| crystal | symmetry | system | functional | remark | result |
|---|---|---|---|---|---|
| the reaction 3/2 RuSi(s) + SiH3Cl(g) → 3/4 Ru2Si3(s) + 1/4 SiCl4(g) + 3/2 H2(g) | - | - | RPBE//rev-vdW-DF2 | not checked against measurements | ΔE_elec of reaction -0.43 eV; ΔG_rxn (200 °C, each gas at 1 bar) -0.73 eV; ΔG_rxn (300 °C, each gas at 1 bar) -0.79 eV; ΔG_rxn (400 °C, each gas at 1 bar) -0.85 eV |
| SiHCl3 adsorbed at the hydroxylated (001) surface of anatase TiO2, with a terminal OH density of 4.7 nm⁻² | - | undissociated, 0.78 molecules/nm² | r2SCAN+rVV10 | distant slab atoms move, so it may depend on the cell's size; the real surface's reconstruction is left out | surface preparation energy (distortion to the adsorption geometry) 2.22 eV; distortion energy of the adsorbate, E_dist,ads 2.82 eV; interaction energy of adsorbate and substrate frozen in their adsorbed geometries -5.90 eV; E_ads,nl (nonlocal dispersion part of the adsorption energy) -0.49 eV; zero-point energy change upon adsorption (ΔZPE) 0.04 eV; top harmonic vibrational wavenumber of the adsorbate 2308 cm⁻¹ |
| monoclinic (P21/c) ZrO2 where Y and Si occupy 6.25% and 3.12% of the cation sites and compensating vacancies occupy 1.56% of the O sites | - | unstressed, disorder represented by a single Zr29Y2SiO63 quasirandom cell | r2SCAN+rVV10 | not checked against measurements | smallest pseudocubic lattice constant 5.163 Å; middle pseudocubic lattice parameter 5.196 Å; longest cell edge in the pseudocubic setting 5.357 Å |
| the bcc Mo(110) / 11 atomic planes of Ta-terminated rock-salt TaN(111) / bcc Mo(110) junction | - | listed from the bottom up, matched at 6:5:6 surface cells, strained by up to 0.9%, each crystal's close-packed rows turned from the last one's by 19° then 19° | r2SCAN meta-GGA | an idealized interface | net charge per unit area of the bottom Mo from Bader analysis -1.9 e/nm²; net Bader charge of the TaN normalised by interface area 3.7 e/nm²; areal Bader charge density of the top Mo -1.9 e/nm² |
| monoclinic HfO2 | - | Ag atom occupying a Hf lattice site | r2SCAN with HSE06 band edges | - | E_ZPL (hole capture, initial charge -3) 3.04 eV; reorganisation energy λ for hole capture by a centre of charge -3 0.92 eV; average phonon energy ⟨ħω⟩ for hole trapping at a defect of charge -3 53 meV; crossing-point barrier for nonradiative multiphonon hole capture by the center in charge state -3 1.21 eV; emission FWHM at room temperature for hole capture in charge state -3 0.59 eV |
| wurtzite AlN with 16.7% Ca and 16.7% Hf on the cation sublattice | - | (0001) film, ε_xx = ε_yy = -2%, single SQS cell (Al32Ca8Hf8N48) | DFT (PBEsol) | not checked against measurements | a-axis length 3.237 Å; c-axis lattice constant 5.243 Å |
| aqueous species Zr(C3H3O4)(OH)(H2O)5²⁺ | - | dodecahedral, singlet, ligand bound by 2 carboxyl O, protonated at carboxyl O; ligand, in any protonation state: malonate | B3LYP-D4/C-PCM with no outer waters | - | length of the O–H bond to the most positive H atom 0.972 Å; zero-point vibrational energy 536.6 kJ mol⁻¹; Zr coordination number 8 |
| substitutional Zn at the Co site 4.1 Å below the Al/Co-terminated CoAl(110) surface | - | - | rev-vdW-DF2 | this method missed its lab check on pure metals | substitution energy ΔE_sub (Zn source: solid Zn, Co sink: bulk ferromagnetic Co) 1.70 eV |
| niobium phosphide NbP | I41md, #109 | free-standing wire, 1.21 nm across and running along [100],, 24-atom Nb12P12 repeat unit, axial transport at 300 K | RPBE on rescaled r2SCAN geometries | not checked against measurements | G_ball 6.31 G₀; Sharvin conductance per unit area 0.420 ×10¹⁵ S/m²; ballistic conductance per unit area relative to bulk 6.77; conductivity ratio σ/σ_bulk assuming equal, constant relaxation times 3.85; relative contribution of the majority spin channel to the total ballistic conductance 61 % |
| gaseous CuOCl | - | - | ωB97M-V//ωB97X-D3(BJ) | - | multiplicity of the electronic ground state 3 |
| subsurface H interstitial in CoSi(100) (Co/Si termination) | - | H coverage 10.3 atoms/nm² (8 per cell), most weakly bound atom at its most stable site 2.15–4.3 Å below the surface, the rest staying adsorbed | RPBE on rescaled rev-vdW-DF2 geometries | the same calculation in rev-vdW-DF2 missed its lab check on pure metals; metastable, as a structure with two adatoms bonded lies lower; reference state: metastable, as a structure with two adatoms bonded lies lower | relative energy (on-surface hydrogen taken as zero) 1.05 eV |
| indium aluminum nitride InAl7N8 | Cm, #8 | K atom occupying an In lattice site, ordered alloy, Δμ_K = -1.32 eV and Δμ_In = 0 eV relative to the elemental phases | r2SCAN with HSE06 band edges + a polaron self-interaction correction | not converged with the cell's size; not checked against measurements | ΔE_f(q = -1) with the Fermi energy at the VBM 9.02 eV; defect formation energy at mid-gap 6.75 eV |
| Si0.5Ge0.5(100)-(2×1), with one H on each dimer atom versus amorphous SiO2 with 4.1 OH per nm² | - | initial uptake of HfCl4 after the inhibitor (dimethylamino)trimethylsilane (100 Pa; a layer with a one-molecule gap in each cell wherever it stays), precursor partial pressure 10 Pa | transition-state theory on ωB97M-V//r2SCAN+rVV10 (no better than guessing on published processes) | r2SCAN+rVV10 missed its lab check on sticking probabilities; first steps on ideal surfaces, not a film's selectivity; one patch of a glass that a learned potential made; the limits are for a further step that takes 1 s or no time; the slab has a lower form; this approach missed its lab check on selectivity; uptake on SiO2 may be too high | lower bound on log10 S at 150 °C (S being the uptake rate on H-terminated SiGe divided by that on SiO2) -14.7; lower bound on log10 S at 250 °C (S being the uptake rate on H-terminated SiGe divided by that on SiO2) -11.7; upper bound on log₁₀[r_uptake(H-terminated SiGe)/r_uptake(SiO2)] at T = 150 °C -11.2; upper bound on log₁₀[r_uptake(H-terminated SiGe)/r_uptake(SiO2)] at T = 250 °C -9.0 |
| W(CH3)* → W(CH2)* + H* on the Si-terminated tetragonal WSi2(112) surface | - | - | harmonic transition-state theory on RPBE//rev-vdW-DF2 | the barrier may be too low, as DFT didn't follow the whole path | log10 of the rate constant of the forward reaction in s⁻¹ at 200 °C 2.9; log10 of the rate constant of the forward reaction in s⁻¹ at 300 °C 4.5; log10 of the rate constant of the forward reaction in s⁻¹ at 400 °C 5.5; log10 k_b (s⁻¹ per site, unit coverages) at 300 °C 6.2 |
| pair of neutral Mo and Pd atoms in vacuum | - | lowest electronic state found, unrestricted calculation | scalar-relativistic CCSD(T) | unlike r2SCAN's | net number of unpaired spins at a separation of 0.5 Å 4; net number of unpaired spins at a separation of 1.6 Å 2 |
| gas-phase reaction Sn(OMe)4 + NH3 → Sn(NH2)(OMe)3 + MeOH | - | - | CCSD(T)//PBE0-D3(BJ) | not checked against measurements; the saddle lies below the separated products; the reactants first form a complex; the barrier from the reactants' complex may be much higher | Δ‡H (one step, 298 K, from separated reactants) 3.1 kJ mol⁻¹ |
| 4H-SiC | P63mc, #186 | N atom occupying a C lattice site next to a Si vacancy, 4H polytype, charge -3, on the Si site with 4 C at 1.88 to 1.89 Å and the C site with 4 Si at 1.88 to 1.90 Å, atom: C with 3 Si at 1.77 to 1.78 Å, 2.1 Å from the defect | r2SCAN ΔSCF | such values missed their lab check | carbon 1s core-electron binding energy minus its value at the same site in the defect-free lattice -3.02 eV; ΔE_B(C 1s) relative to the perfect-crystal C site average -3.04 eV; initial-state contribution to the C 1s core-level shift relative to the same site in the perfect crystal -2.87 eV; final-state contribution to the C 1s core-level shift relative to the same site in the perfect crystal -0.15 eV |
| Sc-Ru-In compound Sc2RuIn | P4/mmm, #123 | - | DFT (PBEsol) | not checked against measurements | ρ₀λ product along a (constant mean free path approximation) 21.5 ×10⁻¹⁶ Ω m²; product of bulk resistivity and electron mean free path for current along c, with constant mean free path 11.8 ×10⁻¹⁶ Ω m²; orientation-averaged ρ₀λ figure of merit in the constant-mean-free-path approximation 16.9 ×10⁻¹⁶ Ω m² |
| amorphous 4:2:3 indium-gallium-zinc oxide | - | Zn atom (bonded to 4 O; 3.43 Å from the defect) at interstitial H (charge -1; as H on metal; nearest metals In at 1.9 Å, Ga at 2.0 Å, Ga at 2.1 Å, Ga at 2.8 Å and Zn at 3.4 Å) | r2SCAN meta-GGA | not checked against measurements; a learned potential made the glass; usually not the lowest form at this charge; without the cell's charged background, about 0.2 eV higher per unit of positive charge; with the core hole its sign may differ | initial-state ΔBE(Zn 1s) vs. the Zn mean in the defect-free film 0.14 eV; initial-state chemical shift of the Zn 1s XPS binding energy from the same atom's defect-free value 0.12 eV |
| t-phase (P42/nmc) HfO2 with an uncompensated O-vacancy concentration of 3.12% of O sites | - | in-plane lattice fixed to that of the (001)-oriented polar phase under 0% biaxial strain, own lowest-energy orientation, Hf32O62 supercell | HSE06 on r2SCAN+rVV10 geometries | not checked against measurements | ΔE_HOMO relative to the polar Pca2_1 film, aligned at the anions 0.27 eV; anion-aligned conduction band edge, with the polar Pca21 film's conduction band edge as zero 0.31 eV |
| pair of neutral Ba and Hf atoms in vacuum | - | lowest electronic state found, positive when Hf carries the partial positive charge | scalar-relativistic r2SCAN | - | dipole moment with the atoms 1.5 Å apart -1.12 D; dipole moment with the atoms 1.6 Å apart -1.18 D; dipole moment with the atoms 1.8 Å apart -1.66 D; dipole moment with the atoms 2 Å apart -5.54 D; dipole moment with the atoms 2.2 Å apart -5.65 D; dipole moment with the atoms 2.4 Å apart -5.73 D |
| bare CoSi2(111), ending in a Si-Co-Si trilayer | - | tetrakis(dimethylamido)hafnium adsorbed, 1.10 nm² cell | r2SCAN+rVV10 | not checked against measurements | non-dissociative adsorption energy (negative if bound) -3.89 eV |
| Ge | - | substitutional Ir, at the measured lattice, charge +1, atom: Ge with 1 Ir at 2.38 Å and 3 Ge at 2.48 Å, 2.4 Å from the defect | r2SCAN ΔSCF | such values missed their lab check; one k-point can split like atoms by about 0.3 eV | initial-state contribution to the Ge 2p core-level shift relative to the perfect crystal 0.13 eV |
| amorphous HfF4 | - | reaction Hf* + 4 F* + 2 CH3OH(g) → Hf vacancy + HfF2(OCH3)2(g) + 2 HF(g) at a top Hf atom (originally bonded to 6 F), 1.39 nm² cell | HSE06-D3(BJ)//r2SCAN+rVV10 | r2SCAN+rVV10 missed its lab check on which materials etch; one site of one small amorphous model | overall reaction energy per removed atom 3.44 eV |
| a-Ga-Zn-O (cation ratio Ga:Zn = 1:2) | - | O atom (bonded to 3 Zn; 2.86 Å from the defect) at interstitial H (charge -1; as H on metal; nearest metals Zn at 1.7 Å, Zn at 1.7 Å, Zn at 2.8 Å, Ga at 2.8 Å and Zn at 3.1 Å) | HSE06 on r2SCAN geometries | such values missed their lab check; a learned potential made the glass; usually not the lowest form at this charge | ¹⁷O quadrupole coupling constant (C_Q) 5.13 MHz |
| gas-phase dissociative ionization e⁻ + SnH3Me → SnH2Me⁺ + H + 2 e⁻ | - | - | ωB97M-V//ωB97X-D3(BJ) | not checked against measurements | thermochemical threshold at 0 K 10.30 eV |
| hydroxylated bixbyite Y2O3(111) with a bridging OH coverage of 3.1 per nm², in which 1.0 OH per nm² have been replaced by Cl | - | periodic surface cell, 1.94 nm² in area | r2SCAN+rVV10 | - | back bonds broken per computational cell 0.0 |
| O-site vacancy in 1:2 In:Zn amorphous oxide (cation atomic ratio) | - | 156-atom supercell, sample 7 | HISS | a learned potential made the glass; not checked against measurements; corrected for the glass's own relaxation | depth of the thermodynamic transition level ε(+2/0) below the CBM, using the most stable site for each charge -0.25 eV |
| HCl adsorbed on Si-terminated C54-TiSi2(111) precovered with 7.3 Cl per nm² | - | 1.36 nm² cell | rev-vdW-DF2 | this method missed its lab check on clean surfaces; the surface itself rearranges; the layer rearranges into a lower form than its reference; the layer has a lower arrangement that the search missed; may include a further rebuilding of the surface | E_ad (negative = bound) -0.25 eV; adsorption energy penalty vs. the clean surface (positive = weaker binding) -0.02 eV |
| aqueous species Fe(CH3N5)(OH)2(H2O)3⁺ | - | distorted octahedral, sextet, ligand bound by 1 ring N, protonated at ring N; ligand, in any protonation state: 5-aminotetrazolate | ωB97M-V/SMD//B3LYP-D4 with no outer waters | - | WBI between Fe and the donor N atom in the ligand ring 0.24; lowest Fe–OH WBI 0.55; highest WBI among the Fe–OH bonds 0.58; Fe–O_w Wiberg bond index (min) 0.13; greatest Fe–O_w Wiberg index among the water ligands 0.18 |
| short-circuited SrRuO3/PbTiO3/SrRuO3 (001) capacitor with a tetragonal P4mm film and SrO-terminated electrodes | - | ferroelectric thickness 17 cation layers, TiO2 terminal planes, -3% strain along both in-plane axes, cubic perovskite SrRuO3 contacts strained to match the film, ideally abrupt interfaces, one domain | HSE06 band edges on the r2SCAN+rVV10 line-up | this method missed its lab check; sensitive to spin; carriers spilled into the film in r2SCAN+rVV10, so barriers and fields reflect a pinned band edge, not the interface | electron Schottky barrier height with polarization pointing away from the interface 2.78 eV; electron Schottky barrier height with polarization pointing toward the interface -0.06 eV; φ_Bp at the interface where P points from the electrode into the film 0.17 eV; hole barrier Φ_h at the interface with positive bound polarization charge 3.00 eV |
| AsGaIn≡As• near Al2O3 on As-terminated In0.5Ga0.5As(001) | - | 1.4 Å into the In0.5Ga0.5As from interface 2, the lower As-terminated (001) face of In0.5Ga0.5As against Al2O3, total charge 0, reaction: among the atoms of As• + HF, a step that breaks As-H and forms As-H | RPBE | one path at one site in one model; the products have a lower arrangement; not checked against measurements | energy change of the reaction (products minus reactants) -0.13 eV |